Simulation summary

According to rVV10, Zr<sub>4</sub>C<sub>3</sub>N in Pm-3m, no. 221 (remark: doubtful: it includes the strain energy of another functional's geometry) has an energy of mixing from ZrN and ZrC in the Fm-3m structure of -40.49 meV/atom.